{"compound": "a-SiO₂ (4.1 OH/nm²)", "system": "reaction O-H* + HfCl4 → O-HfCl3* + HCl at a full inhibitor layer of 1,3-diisopropylimidazol-2-ylidene (bound by IiPr + H* → C9H17N2*; 0.7 per nm²), 1.45 nm² supercell, gas pressure 10 Pa", "method": "transition-state theory on ωB97M-V//r2SCAN+rVV10", "remark": "not checked against measurements; one patch of a glass that a learned potential made; the slab has a lower form; with estimated vibrations", "Arrhenius activation energy of the reaction from the adsorbed state (250 °C) [eV]": 1.24, "log10 of the rate constant of the reaction from the adsorbed state in s⁻¹ (250 °C)": 1.2, "log10 of the reverse rate constant in s⁻¹ (250 °C)": 4.4, "log10 of the reaction probability per collision (250 °C)": 0.0}
{"compound": "a-Si₃N₄ with an areal density of 4.3 per nm² for NH₂ and 4.3 per nm² for NH", "system": "reaction GeH4 → GeH3* + H* (with the H going to the surface's N, opening one of the surface's Si-N bonds), 1.16 nm² supercell, gas pressure 10 Pa", "method": "transition-state theory on HSE06-D3(BJ)//r2SCAN+rVV10", "remark": "r2SCAN+rVV10 missed its lab check on sticking probabilities; its edge-sharing tetrahedra may be unusually reactive; one patch of a glass that a learned potential made; the slab has a lower form", "Arrhenius activation energy of the reaction from the adsorbed state (250 °C) [eV]": 1.06, "log10 of the rate constant of the reaction from the adsorbed state in s⁻¹ (250 °C)": 1.9, "log10 of the reverse rate constant in s⁻¹ (250 °C)": 6.3, "log10 of the forward rate per site in s⁻¹, ignoring the reverse reaction (250 °C)": -4.9}